Computed values

| Crystal | Space group | System | Theory | Remark | Result |
|---|---|---|---|---|---|
| Ba2ScPbO6 | Fm-3m | neutral Sc vacancy, 40-atom cell | r2SCAN | doubtful: the average over energy may be far from the value at the Fermi level itself, and can even change the other way | density of states within about 0.4 eV of the Fermi energy 0.851 states/eV per atom |
| FeNb₆Sn₂ | P31m | neutral Sn-on-Nb antisite defect (Sn_Nb) (14-fold site), supercell size: 27 atoms | r2SCAN+SOC | - | density of states within about 0.4 eV of the Fermi energy 0.679 states/eV per atom |
| NiTa | P4/mmm | neutral Ta monovacancy (V_Ta), supercell size: 32 atoms | PBEsol | - | density of states within about 0.4 eV of the Fermi energy 0.942 states/eV per atom |
| VSn4S5Se5 | P3m1 | neutral Sn vacancy (site 3 of 4), 45-atom cell | BEEF-vdW | - | density of states within about 0.4 eV of the Fermi energy 0.456 states/eV per atom; DOS spin polarization near EF 24.37 %; total spin moment per cell 6.337 μ_B |
| Ag₂AsS₃ | Cm | - | vdW-DF-cx | - | density of states within about 0.4 eV of the Fermi energy 0.393 states/eV per atom |
| Ca3TlN | Pm-3m | neutral Ca vacancy, 40-atom cell | rMS-RPBEl | - | density of states within about 0.4 eV of the Fermi energy 0.649 states/eV per atom |
| FeTi₂V | P4/mmm | Mn at the vanadium position (Mn_V), site fraction 1/8 | PBEsol | - | density of states within about 0.4 eV of the Fermi energy 0.988 states/eV per atom |
| BaPdSi₂Sn | I4mm | Au at the Pd position (Au_Pd), site fraction 1/5 | WC | - | density of states within about 0.4 eV of the Fermi energy 0.329 states/eV per atom |
| FHZr₂ | P4̄m2 | - | MS2 | - | density of states within about 0.4 eV of the Fermi energy 0.472 states/eV per atom |
| Bi2Te3-type indium(III) telluride | R3̄m | - | BEEF-vdW | - | density of states within about 0.4 eV of the Fermi energy 0.371 states/eV per atom |
| TaMoN | P4/nmm | Li substituting for Ta, 1 in 8 | PBEsol | - | density of states within about 0.4 eV of the Fermi energy 0.348 states/eV per atom |
| BGe₃V₅ | P6₃/mcm | C at the B position (C_B), site fraction 1/4 | r2SCAN+SOC | - | density of states within about 0.4 eV of the Fermi energy 0.739 states/eV per atom |
| Nb2Mo3 | R-3m | neutral Mo vacancy (next to 4 Mo and 4 Nb), 35-atom cell | HSE06 | - | density of states within about 0.4 eV of the Fermi energy 0.545 states/eV per atom |
| MnPd₅S | P4/mmm | Mg at the Mn position (Mg_Mn), site fraction 1/4 | PBEsol | - | density of states within about 0.4 eV of the Fermi energy 0.421 states/eV per atom; DOS spin polarization near EF 15.23 %; total spin moment per cell 14.49 μ_B; maximum local spin moment 4.144 μ_B |
| Ti3IrO | I4/mcm | neutral O vacancy, 30-atom cell | HSE06 | - | density of states within about 0.4 eV of the Fermi energy 0.473 states/eV per atom |
| As₄Ca₂Ni₃Ti | C222 | Pb at the As position (Pb_As) (site 3 of 3), site fraction 1/12 | HSE06 | doubtful: the average over energy may be far from the value at the Fermi level itself, and can even change the other way | density of states within about 0.4 eV of the Fermi energy 0.289 states/eV per atom |
| trinickel silicide | P6₃/mmc | Pt at the Ni position (Pt_Ni), site fraction 1/18 | SOGGA11 | - | density of states within about 0.4 eV of the Fermi energy 0.820 states/eV per atom |
| CoCu₆Ni₃ | C2 | - | PBEsol | - | density of states within about 0.4 eV of the Fermi energy 0.840 states/eV per atom; DOS spin polarization near EF -43.73 %; highest Gamma-point phonon wavenumber of the calculated cell 289.6 cm^-1; maximum local spin moment 1.609 μ_B; ΔH_mix relative to Co₂Cu₃ (Immm) and Ni₂Cu₃ (Immm) 6.249 meV per atom |
| Ba₃Ge₂In₄ | C2/m | - | HSE12s | - | density of states within about 0.4 eV of the Fermi energy 0.242 states/eV per atom |
| Ba₃NaO₉Ta₂ | P3̄m1 | neutral Ta monovacancy (V_Ta), supercell size: 45 atoms | v2-sregTM | - | density of states within about 0.4 eV of the Fermi energy 0.674 states/eV per atom |
| PuRu₂Si₂ | I4/mmm | La at the Pu position (La_Pu), site fraction 1/5 | LDA | - | density of states within about 0.4 eV of the Fermi energy 1.550 states/eV per atom; DOS spin polarization near EF 65.84 %; total spin moment per cell 20.31 μ_B; maximum local spin moment 4.811 μ_B |
| LaPd6Si4 | P-6m2 | Al substituting for Si (9-fold site), 1 in 12 | TM | - | density of states within about 0.4 eV of the Fermi energy 0.441 states/eV per atom |
| AlGaZr | Pnma | neutral Al-on-Zr antisite defect (Al_Zr), supercell size: 24 atoms | r2SCAN | - | density of states within about 0.4 eV of the Fermi energy 0.346 states/eV per atom |
| LaYMg2Cd4 | P4/mmm | - | r2SCAN | - | density of states within about 0.4 eV of the Fermi energy 0.351 states/eV per atom; G_VRH 27.02 GPa; E_VRH 69.75 GPa; C11 99.80 GPa; C12 22.52 GPa; C13 44.58 GPa |